Calculated properties

tetragonal Sc₂ZrRu₂Zn₂ in #139 / PBEsol / B0: 116 GPa
trigonal Tl₂HfO₃ in #147 / r²SCAN+rVV10 / magnetic moment per atom: 0.0 μB per atom
BaSrCa5Bi2SiO6 in Cm / r2SCAN / percentage area of the main crystallographic form in the equilibrium habit: 51 %
MgNiPt2 in P4/mmm / r2SCAN / B0: 182 GPa
Pb2Gd2O7 in Fd-3m / r2SCAN / B0: 157 GPa
orthorhombic ZnGaGeAs₃ in #20 / r²SCAN+rVV10 / volumetric mass density: 5.36 g/cc / energy relative to the most stable decomposition products: 4 meV per atom / cohesion energy: 3.28 eV/atom
triclinic Tl₃InSn₃O₁₂ in #2 / r2SCAN / magnetic moment per atom: 0.0 μB per atom
cubic PbWO₄ in #198 / r2SCAN / magnetic moment per atom: 0.0 μB per atom